Computed values

Cu5MoO4 in No. 2 was studied in r2SCAN, where its maximum atomic magnetic moment μ_max equals 0.65 Bohr magnetons, its saturation magnetic polarisation Js equals 0.00 T, its magnitude of the spin polarization at the Fermi level equals 0.00 % and its min(E_non-FM) − EFM equals -9.6 meV per magnetic atom.
Within r2SCAN, NdRu2O5 in No. 63 (remark: 4f moments left out; the magnetic order is undecided) is found to have a maximum atomic magnetic moment μ_max of 0.88 Bohr magnetons, a saturation magnetic polarisation Js of 0.36 T, a magnitude of the spin polarization at the Fermi level of 100 % and a min(E_non-FM) − EFM of 0.0 meV per magnetic atom.
Within r2SCAN, Ca3Hf2Ge in No. 11 (remark: the magnetic order is undecided) is found to have a maximum atomic magnetic moment μ_max of 0.05 Bohr magnetons, a saturation magnetic polarisation Js of 0.01 T and a magnitude of the spin polarization at the Fermi level of 7 %.
Lu2Y2FeCo3C4 in P-4m2 was studied in r2SCAN, where its maximum atomic magnetic moment μ_max equals 1.89 Bohr magnetons, its saturation magnetic polarisation Js equals 0.00 T, its magnitude of the spin polarization at the Fermi level equals 0.00 % and its min(E_non-FM) − EFM equals -85 meV per magnetic atom.